Calculations on N on O's site with added H near the interface of amorphous HfO2 on amorphous InGa3Zn2O8 (0.6 Å into the amorphous InGa3Zn2O8 from interface 1) with HSE (remark: one site in one model; not checked against measurements) yield a H binding energy relative to interstitial H 4.9 Å into a-InGa3Zn2O8, positive if bound, EF at the CBM of a-InGa3Zn2O8 of 1.17 eV.